We ran optB88-vdW on Ca<sub>6</sub>HfSe<sub>5</sub>S<sub>3</sub> (Fmm2) and found that its Ca<sub>6</sub>HfS<sub>8</sub>–Ca<sub>6</sub>HfSe<sub>8</sub> mixing energy (Fm-3m endmembers as reference) is 10.55 meV/atom.